Simulation summary

Compound & System & Theory & Yttrium–sulfur distance (centre to ligand) [Å] & Angle between two Y–S bonds [degrees] \\
\hline
gaseous Y(SH)2⁺ & singlet, cation of: bis(sulfanyl)yttrium & ωB97X-D3(BJ) & 2.436 & 113 \\